Computed values

N12 gives Ir$_{2}$Si$_{3}$ [P$\bar{4}$c2] a N(E) within ~0.4 eV of E$_{F}$ of 0.507 states/eV per atom.
PBEsol predicts that Ti$_{3}$Sb$_{4}$ [I4/mmm] has a formation enthalpy of -0.41 eV/atom.